## OH-terminated α-cristobalite SiO<sub>2</sub>(101) with 4.9 single Si-OH groups per nm², band of the O-H stretch of OH bonded to Zn (one mode per cell) at the reacting site before the step Zn-O-H* + HfCl4 → Zn-O-HfCl3* + HCl (earlier: ZnMe2 binds at O-H and loses Me as CH4, then H2O replaces the grafted group's Me with OH, releasing CH4), lateral cell size 1.6 nm²
PBEsol results
remark: not checked against measurements; rough, from few k-points
infrared intensity (per cell, summed over both in-plane directions): 51 km/mol